Computed values

When a neutral F_i center in BiIn2Sb3Te9 (space group P1) (30-atom cell) is calculated with rVV10, the density of electronic states g(E) within roughly 0.4 eV on either side of the Fermi level is 0.374 states/eV per atom.
When rhodium telluride (Rh2Te) (space group P31m) is calculated with HSE12, the density of electronic states g(E) within roughly 0.4 eV on either side of the Fermi level is 0.321 states/eV per atom.
When lanthanum rhodium nickel boride (LaRh2NiB) (space group P2/m) is calculated with WC, the density of electronic states g(E) within roughly 0.4 eV on either side of the Fermi level is 0.240 states/eV per atom.
When NbW3Mo2 (space group Imma) is calculated with r2SCAN, the density of electronic states g(E) within roughly 0.4 eV on either side of the Fermi level is 0.430 states/eV per atom.